DFT results

At the RPBE ΔSCF on r²SCAN+rVV10 geometries level, a surface Ni atom (bonded to 6 Al and 4 Ni, and to Si of the adsorbate; 0.2 Å below the adsorbate-free surface's top heavy atom) beside reacted SiI4 (split into Si (on Al and Ni) and 4 × I (on Al and Ni)) on pristine NiAl (110) facet (1.08 nm⁻² coverage) (remark: its lab check passed, but had no case like this; other products may be lower) shows a Ni 2p3/2 BE (vs. E$_{F}$, one-point calibration to experiment) of 853.04 eV and a Ni 2p3/2 BE shift from the substrate signal of 0.17 eV.

According to RPBE ΔSCF on r²SCAN+rVV10 geometries, a surface Ni atom (bonded to H and 4 Si; 0.1 Å above the adsorbate-free surface's top heavy atom) beside intact adsorbed SiH3Cl on clean NiSi(010) surface (indexed in Pnma with b as the shortest axis) (0.89 nm⁻² coverage) (remark: its lab check passed, but had no case like this; the thin slab distorts; the surface is metastable, as it has a lower form; partly dissociated, with a bond stretched by over 18%; its calibration, in a metal, may not carry over; at best metastable, as a reacted form is lower) has a Ni 2p3/2 BE (vs. E$_{F}$, one-point calibration to experiment) of 852.88 eV.